Computed values

| Crystal | Symmetry | Case | Functional | Remark | Result |
|---|---|---|---|---|---|
| SnCa$_{3}$Sr$_{3}$S$_{8}$ | R-3m, rhombohedral | p-type carriers | HSE06+SOC | - | Seebeck coefficient at 300 K (doping 1e+18 per cm³) 554 μV/K; Seebeck coefficient at 300 K (doping 1e+19 per cm³) 358 μV/K; Seebeck coefficient at 300 K (doping 1e+20 per cm³) 179 μV/K; Seebeck coefficient at 300 K (doping 1e+21 per cm³) 86 μV/K |
| SrCa2Te3 | P-3m1 | holes | HSE06+SOC | - | Seebeck coefficient at 300 K (doping 1e+21 per cm³) 21 μV/K |
| γ-Y2Si2O7 | P21/c | electrons | r2SCAN+SOC | - | Seebeck coefficient at 300 K (doping 1e+21 per cm³) -30 μV/K |
| Bi2W2O9 | Pbcn | electrons | r2SCAN+SOC | - | Seebeck coefficient at 300 K (doping 1e+18 per cm³) -576 μV/K; Seebeck coefficient at 300 K (doping 1e+19 per cm³) -378 μV/K; Seebeck coefficient at 300 K (doping 1e+20 per cm³) -181 μV/K; Seebeck coefficient at 300 K (doping 1e+21 per cm³) -45 μV/K |
| ordered HgSe$_{0.2}$S$_{0.8}$ | P3m1, trigonal | p-type carriers | r2SCAN+SOC | The undoped crystal's own electrons and holes change the coefficient by 10 μV/K or more up to 10¹⁹ per cm³ at 300 K, up to 10²⁰ at 600 K and up to 10²⁰ at 900 K, and the second set's often at heavier doping and lower temperature too. Those values, of which some even have their sign reversed, hang on the gap, and on giving electrons and holes the same relaxation time. r2SCAN can close a real gap | Seebeck coefficient at 300 K (doping 1e+19 per cm³) 9 μV/K |
| MgZn4S5 | P3m1 | electrons | HSE06+SOC | - | Seebeck coefficient at 300 K (doping 1e+18 per cm³) -294 μV/K; Seebeck coefficient at 300 K (doping 1e+19 per cm³) -118 μV/K; Seebeck coefficient at 300 K (doping 1e+20 per cm³) -35 μV/K |
| KSbF6 | P42/mcm | electrons | HSE06+SOC | - | Seebeck coefficient at 300 K (doping 1e+21 per cm³) -26 μV/K |
| vacancy-ordered double perovskite PtCs$_{2}$Br$_{6}$ | Fm-3m, cubic | p-type carriers | HSE06+SOC | - | Seebeck coefficient at 300 K (doping 1e+18 per cm³) 639 μV/K; Seebeck coefficient at 300 K (doping 1e+19 per cm³) 442 μV/K; Seebeck coefficient at 300 K (doping 1e+20 per cm³) 255 μV/K; Seebeck coefficient at 300 K (doping 1e+21 per cm³) 118 μV/K |
| ZrP$_{2}$ | Pnma, orthorhombic | CB electrons | HSE06+SOC | - | Seebeck coefficient at 300 K (doping 1e+18 per cm³) -1 μV/K; Seebeck coefficient at 300 K (doping 1e+19 per cm³) -1 μV/K |
| SrAl2Se4 | Cccm | electrons | r2SCAN+SOC | - | Seebeck coefficient at 300 K (doping 1e+21 per cm³) -55 μV/K |
| pyrite FeS$_{2}$ | - | p-type carriers | HSE06+SOC | - | Seebeck coefficient at 300 K (doping 1e+18 per cm³) 783 μV/K; Seebeck coefficient at 300 K (doping 1e+19 per cm³) 585 μV/K; Seebeck coefficient at 300 K (doping 1e+20 per cm³) 392 μV/K; Seebeck coefficient at 300 K (doping 1e+21 per cm³) 227 μV/K |
| Sr$_{2}$Ba$_{2}$As$_{2}$O | I4/mmm, tetragonal | p-type carriers | HSE06+SOC | - | Seebeck coefficient at 300 K (doping 1e+21 per cm³) 34 μV/K |
| cubic antiperovskite Cu$_{3}$PdN | - | CB electrons | HSE06+SOC | - | Seebeck coefficient at 300 K (doping 1e+18 per cm³) 31 μV/K; Seebeck coefficient at 300 K (doping 1e+19 per cm³) 25 μV/K; Seebeck coefficient at 300 K (doping 1e+20 per cm³) -49 μV/K; Seebeck coefficient at 300 K (doping 1e+21 per cm³) -28 μV/K |
| Pd$_{2}$As | Cmc2$_{1}$, orthorhombic | p-type carriers | HSE06+SOC | - | Seebeck coefficient at 300 K (doping 1e+18 per cm³) -5 μV/K; Seebeck coefficient at 300 K (doping 1e+19 per cm³) -5 μV/K; Seebeck coefficient at 300 K (doping 1e+20 per cm³) -5 μV/K; Seebeck coefficient at 300 K (doping 1e+21 per cm³) -3 μV/K |
| BaAl2Ge2 | Pnma | holes | r2SCAN+SOC | The undoped crystal's own electrons and holes change the coefficient by 10 μV/K or more up to 10²⁰ per cm³ at 300 K, up to 10²⁰ at 600 K and up to 10²⁰ at 900 K, and the second set's often at heavier doping and lower temperature too. Those values, of which some even have their sign reversed, hang on the overlap, and on giving electrons and holes the same relaxation time. r2SCAN can close a real gap. HSE06 gives these bands no gap | Seebeck coefficient at 300 K (doping 1e+18 per cm³) -6 μV/K; Seebeck coefficient at 300 K (doping 1e+19 per cm³) -3 μV/K; Seebeck coefficient at 300 K (doping 1e+20 per cm³) 14 μV/K |
| MgS | R3m | holes | HSE06+SOC | - | Seebeck coefficient at 300 K (doping 1e+18 per cm³) 563 μV/K; Seebeck coefficient at 300 K (doping 1e+19 per cm³) 367 μV/K; Seebeck coefficient at 300 K (doping 1e+20 per cm³) 189 μV/K; Seebeck coefficient at 300 K (doping 1e+21 per cm³) 91 μV/K |